r2SCAN with HSE06 band edges gives Mg_La in La2 O9 Si1 Ti2 (#12) (site 4i at 0.11 0 0.69) (remark: further charges may be stable) an emission width at 300 K (electron capture at charge 0) of 0.74 eV.